DFT results

crystal	system	method	remark	minimum log10 ratio of the uptake rate on Mo(110) to that on SiOCH at 150 °C	upper bound of log_10(r_Mo(110)/r_SiOCH), r = uptake rate, at 150 °C
bare Mo(110) versus methylated amorphous SiO₂ (SiOCH model) with 2.8 Si-CH₃ per nm² and 1.4 OH per nm²	initial uptake of bis(ethylcyclopentadienyl)ruthenium after the inhibitor pyridine (100 Pa; a full layer wherever it stays), precursor pressure of 10 Pa	transition-state theory on rev-vdW-DF2//r2SCAN+rVV10 (no better than guessing on published processes)	this method missed its lab check on sticking probabilities; first steps on ideal surfaces, not a film's selectivity; one patch of a glass that a learned potential made; the limits are for a further step that takes 1 s or no time; the slab may have a lower form; this approach missed its lab check on selectivity; uptake on Mo(110) may be too high; uptake on SiOCH may be too high	0.9	3.9